Compound  Symmetry  Case  Functional  Remark  Result
V6AlGe  #38  -  HSE  doubtful: it includes the strain energy of another functional's geometry  formation enthalpy -0.33 eV per atom
Sr2CaSbBr3  P4/mmm  -  PBEsol+D3  -  elastic constant C33 91.11 GPa; elastic constant C44 11.13 GPa; ν (Hill average) 0.253; longitudinal acoustic velocity (polycrystalline average) 3.766 km/s; polycrystalline shear wave velocity 2.165 km/s; elastic Debye temperature θ_D 220.5 K
Heusler FeCo2Ge  -  -  LDA  -  DOS near E_F (about ±0.2 eV) 1.496 states/eV per atom; average band velocity magnitude at E_F 1.806 10⁵ m/s; spin polarization P close to the Fermi level -71.23 %; max. atomic spin moment m_s 2.526 μB
BaAu2Sn2  #139  +4.5% shear, axes [110] and [001]  AM05  doubtful: it relaxed to a cell whose proportions differ from the given one's by over 8%; without LO-TO splitting  highest phonon wavenumber at q = 0 (without LO–TO splitting) 140 cm-1